NaNbO3 (Pm-3m) was studied in PET-OMat-S+D3(BJ) (machine-learned potential) (remark: without LO-TO splitting), where its highest phonon wavenumber at q = 0 (without LO–TO splitting) equals 528 cm⁻¹.
Within PBEsol, Hf8Pt (I4/mmm, no. 139) is found to have an atomic volume of 20.2 A^3/atom.
V3SnO8 (P2, no. 3) was studied in revTPSS (remark: doubtful: it includes the strain energy of another functional's geometry), where its heat of formation equals -2.12 eV per atom.
Within PBEsol, Mn3Co5 (Pmm2, no. 25) (+3% (001) biaxial strain) is found to have a lattice parameter along the a axis of 2.492 Å, a b of 8.001 Å, a unit cell dimension c of 4.176 Å, a ρ_calc of 9.163 g/cm^3, an average distance from each atom to its closest neighbor of 2.413 Å and a d_min(Co–first shell) of 2.407 Å.